Simulation summary

Calculations on the (10-10) surface of Ba4Ta2O9 (space group P63/m) (ending in 2 Ba (out of Ba2Ta2) over 2 O, O, O, 2 Ta (out of Ba2Ta2) and 2 O, from the bulk band edges) with r²SCAN yield an electron affinity (EA) of -0.5 eV.

Calculations on a (100)-oriented ordered Mg0.25Hg0.75Te surface (space group #31) (top layer Hg2Te2, then MgHgTe2, from the bulk band edges) with r2SCAN+rVV10 yield an electron affinity (EA) of 4.8 eV.

With r²SCAN, we obtain for a (101)-oriented BeZnO2 surface (space group #122) (top layer half a plane of O, then Zn, from the bulk band edges) an electron affinity (EA) of 2.7 eV.

Calculations on a (10-14)-oriented IrMn2Ba3O9 surface (space group #166) (top layer Mn2O2, then 2 O, from the bulk band edges) with HSE yield an electron affinity (EA) of 4.1 eV.

With HSE, we obtain for a (101)-oriented GaRh2Nb2Sb surface (space group #122) (top layer half a plane of Rh, then NbSb, Rh and NbGa, from the bulk band edges) an electron affinity (EA) of 3.6 eV.

Calculations on the (110) surface plane of K2Zn(NH2)4 (potassium amidozincate) (space group #2) (top layer 2 H, then H, from the bulk band edges) with HSE yield an electron affinity (EA) of 0.8 eV.

With HSE, we obtain for the (10-1) surface of MoO3 (space group Pc) (ending in half a plane of O over 2 O and Mo2O, from the bulk band edges) an electron affinity (EA) of 6.5 eV. In the lab, MoO3 (Pnma) shows an electron affinity of 6.4 eV.

With r²SCAN, we obtain for a (01-12)-oriented Ru3Ti2As2 surface (space group #160) (top layer As, then As and 2 Ru, from the bulk band edges) an electron affinity (EA) of 4.4 eV.